## (101)-oriented Mn2Co4Ga2C surface [I4/mmm, No. 139], film 12.6 angstroms in thickness
hybrid DFT (HSE06) results
computed band gap Eg: 0.00 eV